Computed values

[r2SCAN] Co on the Ti site at the (113) twin boundary in C54 TiSi2, energetically most stable site, solute density 1 per 0.72 nm², a ≤ b ≤ c axis order: minimum Co-Si distance from the solute = 2.28 angstrom, minimum Co-Ti distance from the solute = 3.06 angstrom, q_Bader of the Co solute = -0.55 e, μ_Hirshfeld(Co solute) = 0.00 Bohr magnetons, atomic volume of the Co solute (Voronoi) = 12.8 Å³